| crystal | system | functional | remark | isotropic ⁷⁵As hyperfine coupling a [MHz] | axial ⁷⁵As hyperfine coupling b (A∥ = a + 2b) [MHz] |
|---|---|---|---|---|---|
| cubic AsGa | Cl replacing As, charge +1, spin 1/2, about C3v symmetry, nucleus: As with 4 Ga at 2.45 to 2.46 Å, 8.39 Å from the atom with the most spin, mean of 6 alike | HSE06 | this charge is never the stable one; the isotropic part lacks core polarization; in a test radical the isotropic part was over 25% off the all-electron value | 5.97 | 0.25 |